Computed values

According to hybrid DFT (HSE06), interstitial H in amorphous In-Ga oxide (In:Ga = 2:1) (mean over 7 sites with 2 In around the hydroxyl's O, Fermi level at the conduction band minimum, against ½H2) (remark: a learned potential made the glass; not checked against measurements) has a formation energy in charge state +1 of -1.08 eV.